With SCAN, we obtain for a two-dimensional (2D) nanosheet of Te2W an E_vac − E_VBM of 4.82 eV.
Calculations on a two-dimensional (2D) nanosheet of GaInSSe (uniaxial strain of +4.8% in the sheet plane, transverse to the shortest primitive vector, no Poisson relaxation) with HSE06@PBE (remark: doubtful) yield an E_vac − E_VBM of 6.60 eV.
Calculations on a two-dimensional (2D) nanosheet of GaS3Sb with GGA-PBEsol yield an E_vac − E_VBM of 5.93 eV.
With r²SCAN, we obtain for a sheet of Bi4SSe5 (remark: doubtful) an E_vac − E_VBM of 6.18 eV.